DFT results

At the DFT (PBEsol) level, Ta2FeCoPt4 (Cmmm) shows a mean atomic volume of 14.4 Å³/atom.